Calculated properties

NaInCl2 (R-3m) was studied in r2SCAN+rVV10, where its energy of formation equals -1.5 eV/atom. Within DFT-r2SCAN, Sc3Zr4Tc16Zn (P3m1) is found to have an energy of formation of -0.3 eV/atom. Within DFT-r2SCAN, tetragonal Re2IrAl3Ge2 (P4mm) is found to have an energy of formation of -0.3 eV/atom. orthorhombic Ag2SiO3 (P212121) was studied in DFT-r2SCAN, where its energy of formation equals -1.6 eV/atom. Within DFT-r2SCAN, Sc2BeC2 (I4/mmm) is found to have an energy of formation of -0.5 eV/atom. trigonal PtGaSe3 (P-3m1) was studied in r2SCAN+rVV10, where its energy of formation equals -0.5 eV/atom. Within DFT-HSE06, MnSc2Se2S2 (Cm) is found to have an energy of formation of -1.8 eV/atom. rhombohedral Pa2SbAs (R-3m) was studied in r2SCAN+rVV10, where its energy of formation equals -0.9 eV/atom. rhombohedral RhAlSi6 (R-3) was studied in DFT-r2SCAN, where its energy of formation equals -0.1 eV/atom. tetragonal ZnAl4 (I4/m) was studied in DFT-r2SCAN, where its energy of formation equals 0.0 eV/atom. Within r2SCAN+U, orthorhombic Cu2Ta4O11 (P212121) is found to have an energy of formation of -2.7 eV/atom. Within r2SCAN+rVV10, MgZnSi2P4 (I-4) is found to have an energy of formation of -0.4 eV/atom.